compound	case	method	remark	result
aminated monoclinic HfO2(001), with 3.8 bridging NH2 and 3.8 bridging OH per nm², then modified (added HCl: 1.9 per nm²)	recoil ejection of HfCl from the surface, single trajectory, E<sub>recoil</sub> = 25.11 eV, HfCl with its bridging ligands kicked collectively along the outward normal, 6 Hf–O + 1 Cl–Hf bonds to the surface, Hf depth 3.18 Å below the top atom, cell area 1.06 nm², 0 K, leaving fragment = kicked atoms + ligands still attached − any lost	r2SCAN molecular dynamics	may be off, as the trajectory didn't conserve energy well	magnetic moment within the departing fragment's atomic spheres at 104.8 fs 0.00 μ_B; magnetic moment within the departing fragment's atomic spheres at 133.3 fs 0.00 μ_B; magnetic moment within the departing fragment's atomic spheres at 167.43 fs 0.00 μ_B; magnetic moment within the departing fragment's atomic spheres at 204.72 fs 0.00 μ_B; magnetic moment within the departing fragment's atomic spheres at 255.43 fs 0.00 μ_B; magnetic moment within the departing fragment's atomic spheres at 309.36 fs 0.00 μ_B
α-cristobalite SiO2(101) with 4.9 Si-CH3 per nm²	recoil ejection of Si(CH3) from the surface, 27.35 eV kick of the Si(CH<sub>3</sub>) group as a whole away from the surface along its normal, attached through 3 Si-O bonds, Si 2.42 Å below the topmost atom, 1.63 nm² cell at 0 K, one trajectory, fragment = kicked atoms with any co-departing ligands, minus dropped ones	r2SCAN molecular dynamics	-	magnetic moment within the departing fragment's atomic spheres at 4.89 fs 0.00 μ_B; magnetic moment within the departing fragment's atomic spheres at 9.84 fs 0.00 μ_B; magnetic moment within the departing fragment's atomic spheres at 15.82 fs 0.22 μ_B; magnetic moment within the departing fragment's atomic spheres at 23.05 fs 0.51 μ_B; magnetic moment within the departing fragment's atomic spheres at 31.38 fs 0.50 μ_B; magnetic moment within the departing fragment's atomic spheres at 220.41 fs 0.00 μ_B